crystal  space group  system  theory  in-plane ρ$_0$ × λ (⊥ c) [10⁻¹⁶ Ω m²]  bulk resistivity × MFP, c direction [10⁻¹⁶ Ω m²]
PtVTi$_2$  P4/mmm  on the lattice of Hf2VPt  r2SCAN  7.204  15.43